DFT results

MgAl₂SiAs₄ [I-4, No. 82], temperature: 300; Boltzmann equation in PET-MAD, on a structure that the potential relaxed and DFT didn't; mean lattice thermal conductivity at 300 K by the Boltzmann equation in a learned potential: 34.75 W/(m K); lattice thermal conductivity in its best direction at 300 K by the Boltzmann equation in a learned potential: 36.43 W/(m K); lattice thermal conductivity in its worst direction at 300 K by the Boltzmann equation in a learned potential: 31.40 W/(m K); ratio of the best direction's lattice thermal conductivity to the worst's at 300 K by the Boltzmann equation in a learned potential: 1.16; mean lattice thermal conductivity with one isotope of each element at 300 K by the Boltzmann equation in a learned potential: 35.01 W/(m K); mean width of the phonons, as a share of their frequency, at 300 K by the Boltzmann equation in a learned potential: 0.39 %
Zn2AlO2N [Cmc21], temperature: 300, grain: 20; Boltzmann equation in PET-MAD, on a structure that the potential relaxed and DFT didn't; mean lattice thermal conductivity at 300 K by the Boltzmann equation in a learned potential: 26.51 W/(m K); lattice thermal conductivity in its best direction at 300 K by the Boltzmann equation in a learned potential: 28.63 W/(m K); lattice thermal conductivity in its worst direction at 300 K by the Boltzmann equation in a learned potential: 23.12 W/(m K); ratio of the best direction's lattice thermal conductivity to the worst's at 300 K by the Boltzmann equation in a learned potential: 1.24; mean lattice thermal conductivity with one isotope of each element at 300 K by the Boltzmann equation in a learned potential: 28.15 W/(m K); mean width of the phonons, as a share of their frequency, at 300 K by the Boltzmann equation in a learned potential: 0.96 %